Calculated properties

reduced-density amorphous InGaZnO4 (ρ = 5.24 g cm⁻³), Ga atom (bonded to 4 O at 1.86 to 1.93 Å), sample 5, generated by quenching, no defect introduced by r2SCAN (remark: such values missed their lab check; a learned potential made the glass) -> quadrupole coupling C_Q of ⁷¹Ga 22.5 MHz, field-gradient asymmetry η 0.69